First-principles data

Within r²SCAN, AuNi₂Sn₃ [P6₃/mmc, hexagonal] is found to have a ΔH_f of -0.2 eV/atom.

Within MS0, As₂Sb₂TiZr₃ [P6̄m2, hexagonal] (15% unlike-species pairs, P3m1 ordering) (remark: doubtful: it includes the strain energy of another functional's geometry) is found to have a ΔH_f of -1.0 eV/atom.

Al₂CoNi [Pmma, orthorhombic] was studied in LDA (remark: doubtful: it includes the strain energy of another functional's geometry), where its ΔH_f equals -0.7 eV/atom.

Sc3In2N5 [Immm] was studied in SevenNet-0 (machine-learned potential), where its ΔH_f equals -1.1 eV/atom.

CsF₇Y₂ [Cmmm, orthorhombic] was studied in LDA, where its ΔH_f equals -4.1 eV/atom.

Within r²SCAN, AlLiMg₂Se₄ [I4̄, tetragonal] is found to have a ΔH_f of -1.4 eV/atom.

Within PBEsol, RhTi7 [Fm-3m] is found to have a ΔH_f of -0.1 eV/atom.

Within PET-OMAD-S (machine-learned potential), C₄Ti₈Zn [I4/m, tetragonal] is found to have a ΔH_f of -0.7 eV/atom.

Au₂Ni₃PdTa₂ [Ibam, orthorhombic] (50% unlike-species pairs, Ibam ordering) was studied in HSE06 (remark: doubtful: it includes the strain energy of another functional's geometry), where its ΔH_f equals -0.2 eV/atom.

Within HSE06, Hf₃O₂Sb₄Zr [Amm2, orthorhombic] (remark: doubtful: it includes the strain energy of another functional's geometry) is found to have a ΔH_f of -1.2 eV/atom.

Within PBEsol+D3, F₅KMg₂ [Immm, orthorhombic] (remark: doubtful: it includes the strain energy of another functional's geometry) is found to have a ΔH_f of -3.5 eV/atom.

Within PBEsol, AlCuSe₄Ti [I4̄, tetragonal] is found to have a ΔH_f of -0.7 eV/atom.